GaN(0001) with OH on three of every four top Ga atoms and H$_{2}$O on the fourth, with adsorbed HCOOH, molecular adsorption, coverage 0.95 nm⁻²; ωB97M-V//r2SCAN+rVV10 (remark: not checked against measurements; the slab has an unscreened polarization field; the surface is metastable, as it has a lower form); adsorption energy (negative if bound) -0.72 eV
Al(CH$_{3}$)$_{3}$ adsorbate on Al-terminated Al$_{3}$Ti(110) bearing 10.0 Cl atoms nm⁻², 1.4 nm² surface supercell; rev-vdW-DF2 (remark: this method missed its lab check on clean surfaces; the surface itself rearranges; the layer has a lower arrangement that the search missed; may include a further rebuilding of the surface); adsorption energy (negative if bound) -0.56 eV